{"compound": "rhombohedral Ba2 Co1 La2 O12 Te2", "space_group": "R-3", "method": "GGA-PBEsol", "ΔHf [eV per atom]": -2.2}
{"compound": "monoclinic Cd4 S2 Se3 Zn1", "space_group": "C2", "method": "PET-OMat-S (machine-learned potential)", "ΔHf [eV per atom]": -0.7}